Simulation summary

HSE06+D3(BJ) run on vacant O site near the amorphous HfO2/monolayer WSe2 interface, 6.3 Å into the amorphous HfO2 from interface 1, at a site bonded to 3 Hf (remark: one site in one model; this method missed its lab check) finished: one third of the trace of the 177Hf hyperfine tensor A, atom with the most spin, charge state +1 = 377.5 MHz